Calculated properties

Crystal	Symmetry	Theory	Result
La<sub>2</sub>Pd<sub>2</sub>Al	P4/mbm, tetragonal	DFT (r2SCAN)	electrons per atom (filled shells, La 5d) 2.1; band centre from the Fermi level (filled shells, La 5d) -2.34 eV; electrons per atom (filled shells, La 4f) 0.2; band centre from the Fermi level (filled shells, La 4f) -2.09 eV; electrons per atom (filled shells, Pd 4d) 9.2; band centre from the Fermi level (filled shells, Pd 4d) -3.45 eV
CaPd<sub>4</sub>Sn<sub>6</sub>	I-42m, tetragonal	DFT (r2SCAN)	absorption of a small sphere in water (400 to 700 nm) 17 μm²/μm³; absorption of a small sphere in water (700 to 1350 nm) 5.2 μm²/μm³
Sc<sub>6</sub>SeO<sub>12</sub>	R-3, rhombohedral	DFT (r2SCAN)	electrons per atom (filled shells, Sc 3d) 1.2; band centre from the valence band top (filled shells, Sc 3d) -2.37 eV; electrons per atom (filled shells, Se 4p) 1.4; band centre from the valence band top (filled shells, Se 4p) -6.05 eV; electrons per atom (filled shells, O 2p) 4.9; band centre from the valence band top (filled shells, O 2p) -1.99 eV
CsAgSiAs<sub>2</sub>	Cmme, orthorhombic	r²SCAN+rVV10	electron mass (along a) 0.12 m_e; electron mass (along c) 0.27 m_e; electron mass (along b) 1.2 m_e